According to DFT-LDA, τ-manganese aluminum has a magnetic moment per atom of 1.07 μ_B/atom.